Computed values

B on C's site next to B on C's site in 4H-SiC (space group P63mc) (4H polytype, charge -1, spin 1/2, on the quasi-cubic site of C and the quasi-cubic site of C, about Cs symmetry) was studied in DD-PBE0 on HSE06 geometries, where its net spin on all the B atoms equals 0.45 electrons, its net spin on all the C atoms equals 0.28 electrons and its net spin on all the Si atoms equals 0.27 electrons.